Calculated properties

HSE06 predicts that a gadolinium-for-germanium substitution in Ge₄SeS₃ in P-1, #2 (ordered-alloy cell, site 2i, S coordination number 3, mean interatomic distance to these S atoms 2.44 Å) has a distance from the Gd atom to its nearest neighbour, S (charge +1) of 2.75 Å and a displacement of the Gd atom from the lattice site (charge +1) of 0.49 Å.
HSE06 ΔSCF on r2SCAN+rVV10 geometries gives a surface Hf atom (bonded to 7 O; 2.0 Å below the adsorbate-free surface's top heavy atom) beside reacted HF (split into F (on Hf) and H (on O)) on hydroxylated m-HfO2(-111) surface with terminal OH, bridging OH and H2O coverages of 2.3, 2.3 and 2.3 nm⁻² (adsorbed at an areal density of 0.76/nm²) (remark: its lab check passed, but had no case like this; its calibration, in a metal, may not carry over; other products may be lower; less sure for a transition metal in a compound) a core-level Hf 4f7/2 binding energy (from the vacuum level of the adsorbate-free surface, calibrated to one measured line) of 21.13 eV.